Simulation summary

Q: What does r²SCAN give for ZnCdMg₂O₄(100) in I4̄2m (film thickness 7.1 Å)?
A: The mean NN distance is 1.924 Å, the film thickness t from the outermost nuclear positions is 6.757 Å and the shortest interatomic distance is 1.841 Å.

Task: estimate the GGA-PBEsol result for the (10-10) surface of MgY3N in R-3c (5.9 Å film).
Answer: near-Fermi-level density of states (DOS, window half-width ≈ 0.2 eV) 1.036 states/eV per atom

Q: What does HSE give for PtPd₄Mn in C2/m (remark: not the ground state)?
A: The near-Fermi-level density of states (DOS, window half-width ≈ 0.4 eV) is 0.528 states/eV per atom, the spin polarisation near the Fermi level is -44.25 %, the largest single-site spin moment (m_max) is 4.477 μB and the formation energy referenced to the C2/m phases of MnPt₅ and MnPd₅ is -16.71 meV atom⁻¹.

Q: What does HSE12s give for Fe₂LaSi in R3m?
A: The magnetization M is 1.25 μB/atom.

Q: What does r²SCAN give for Ir₂NbYSb₂ in Pmn2₁?
A: The calculated VBM–CBM gap is 0.79 eV.

Task: estimate the PBEsol+D3(BJ) result for the (100) surface of Ag2SbF8 in C2/m (10.0 Å film) (remark: doubtful: it includes the strain energy of another functional's geometry).
Answer: surface energy per unit area 0.25 J m-2

Task: estimate the OFR2 result for HgRh₂IrLa₂ in C2/m (remark: doubtful: it includes the strain energy of another functional's geometry).
Answer: formation enthalpy -0.56 eV per atom

Q: What does r2SCAN+D3(BJ) give for Hf substituting for Sb in CdSb2Se4 in C2/m (1 in 12)?
A: The unit-cell edge length a is 13.39 Å, the length of lattice vector b is 4.070 Å, the cell length c is 7.202 Å, the mean distance between the dopant and its 6 nearest neighbours is 2.712 Å and the ΔV_atom/V_atom is -2.849 %.

Task: estimate the r²SCAN result for a neutral missing yttrium atom (v(Y)) (next to 6 Se) in Tl₂Y₂SSe₃ in P3m1 (32-atom supercell).
Answer: calculated maximum gap around the Fermi energy 1.402 eV and calculated highest occupied to lowest unoccupied eigenvalue gap 0.000 eV

Q: What does TASK give for a two-dimensional crystal of arsenic dioxide in Pnma (1L)?
A: The CBM depth below vacuum is 4.11 eV.

Task: estimate the SevenNet-l3i5 (machine-learned potential) result for an oxygen-for-nitrogen substitution (O(N)) (next to 2 In and 4 Sc) in In₃Sc₂YN₆ in Pmmm (on 1 of 12 sublattice sites).
Answer: substitutional energy -2.77 eV

Task: estimate the HSE result for AlTa₄Si in P4/mcc.
Answer: near-Fermi-level density of states (DOS, window half-width ≈ 0.4 eV) 0.441 states/eV per atom

Task: estimate the GAM result for a neutral phosphorus antisite on the cobalt site (P(Co)) in Co₂BaP₂O₈ in R3̄ (52-atom cell, chemical potentials of the pure elements) (remark: doubtful: it includes the strain energy of another functional's geometry).
Answer: defect formation enthalpy ΔHf 1.74 eV

Q: What does DFT-LDA give for Ni₂CaP₄(100) in Fddd (film thickness 6.4 Å)?
A: The E_vac − EF is 4.51 eV.

Task: estimate the GGA-PBEsol result for CuRbTe₃ in C2/c.
Answer: G_VRH 5.62 GPa, Young's modulus (Voigt–Reuss–Hill average) 15.78 GPa, Poisson's ratio (Voigt–Reuss–Hill average) 0.404, longitudinal acoustic velocity (polycrystalline average) 2.492 km/s, transverse sound velocity vt of the polycrystalline aggregate 1.002 km/s and Debye temperature from elastic constants 106.9 K

Task: estimate the r²SCAN result for RhRu₄Sc₅ in P4/mmm.
Answer: near-Fermi-level density of states (DOS, window half-width ≈ 0.2 eV) 0.677 states/eV per atom

Task: estimate the GGA-PBEsol result for IrCa₆Sr₂ in Fm3̄m.
Answer: lowest optical-branch frequency at the BZ center (negative for an imaginary mode) 43.22 cm-1

Task: estimate the r2SCAN+D3(BJ)-ATM result for HgRbF₂Br in P2₁/m.
Answer: formation enthalpy -1.88 eV per atom

Task: estimate the r2SCAN+rVV10 result for neutral hydrogen at an interstitial site (Hᵢ) in Al₈Cr in I4/mmm (27-atom supercell).
Answer: near-Fermi-level density of states (DOS, window half-width ≈ 0.4 eV) 0.421 states/eV per atom, spin polarisation near the Fermi level 4.02 %, total magnetic moment per cell 9.888 μB and largest single-site spin moment (m_max) 3.158 μB

Q: What does GGA-PBEsol give for the (100) surface of NaAg4Cl5 in I4/mmm (5.8 Å film) (remark: doubtful: the cells may differ in a second way, such as a distortion that only some of them made, so their differences needn't come from the stated change)?
A: The CBM depth below vacuum is 4.20 eV.

Q: What does r²SCAN give for Mo₂TiZrC₄(010) in C2/m (film thickness 4.6 Å)?
A: The mean NN distance is 2.054 Å, the film thickness t from the outermost nuclear positions is 3.167 Å and the shortest interatomic distance is 1.979 Å.

Q: What does BLYP give for RhIrMo₄Nb₂ in Pm?
A: The near-Fermi-level density of states (DOS, window half-width ≈ 0.4 eV) is 1.102 states/eV per atom.

Task: estimate the GGA-PBEsol result for a neutral tin self-interstitial (Snᵢ) in Sn₂AuSb in R3m (28-atom supercell) (remark: doubtful: the cell, or its vacuum, may be too small for this result).
Answer: near-Fermi-level density of states (DOS, window half-width ≈ 0.4 eV) 0.452 states/eV per atom

Q: What does MS-PBEl give for a (001) surface slab of Mo₄Ta₃ (~11 Å thick ({100} of the parent cubic lattice), outermost Mo replaced by W)?
A: The E_vac − EF is 4.11 eV.